Computed values

compound	symmetry	method	alloy formation enthalpy from the I4/mmm parent compounds VNi3 and FeNi3 [meV per atom]	polycrystalline Poisson's ratio ν (Hill average)	polycrystalline longitudinal sound velocity [km s⁻¹]	speed of sound (shear waves, polycrystal) [km s⁻¹]	Debye characteristic temperature from elastic data [K]
orthorhombic Fe2Ni9V	Immm	DFT-PBEsol	12.38	0.297	6.417	3.445	520.8